Simulation summary

ordered Sn0.4375Ge0.5625 [P1], Al_Ge (site 9 of 9), 1 out of 18 | r2SCAN | unit-cell parameter a: 4.252 Å | b lattice parameter: 7.452 Å | length of lattice vector c: 14.83 Å | avg. dopant–NN distance (4 neighbors): 2.620 Å | volume change per atom: 0.067 %
PtS2Cl2 [C2/m], nanosheet, 1 layer thick | rVV10 | cleavage energy E_cl: 0.3 J/m2